Computed values

Task: estimate the ωB97X-D3(BJ) result for the gas-phase formation of TaH<sub>4</sub>Cl and BH<sub>2</sub>Cl from TaH<sub>3</sub>Cl<sub>2</sub> and BH<sub>3</sub> via ligand exchange.
Answer: Ta-H distance (new bond in the first product) 1.76 Å, Ta-H Mayer bond order (new bond in the first product) 0.97 and Hirshfeld charge on the Ta in the first product 0.59 e